Ti2W3CN4 in P3m1, neutral Ti vacancy (site 1 of 2), 40-atom cell; revPBE; density of states N(E) averaged over approximately EF ± 0.4 eV 0.299 states/eV per atom
Mo4S3Se5 in P3m1, no. 156, neutral S vacancy (site 3 of 3), 36-atom supercell, referenced to the pure elements; rev-vdW-DF2; formation energy 3.42 eV
Te3Se5 in Pm-3m; r²SCAN (remark: doubtful: the cell and its end members may not have kept one structure); enthalpy of mixing ΔH_mix with respect to pure Pm-3m tellurium and Pm-3m selenium -7.899 meV atom⁻¹
NiTe (nickel(II) telluride), (10-10) film, with a thickness of about 10 Å; GGA-PBE; calculated energy band gap 0.00 eV
InAlSb2 in Pmn21, no. 31; PET-OMAD-S (machine-learned potential); maximum zone-centre vibrational frequency of the computational cell 299.0 1/cm
CaMnSn in P4/nmm, no. 129; BLYP (remark: not the ground state); total magnetic moment per atom 1.18 μB per atom
beta-Ge3N4 in P63/m, (0001) surface, 7.8 Å film; GGA-PBEsol; E_vac − E_VBM 5.97 eV
ZrTa5C6 in P-3m1; r²SCAN; lattice parameter along the a axis 3.180 Å; unit-cell parameter c 15.60 Å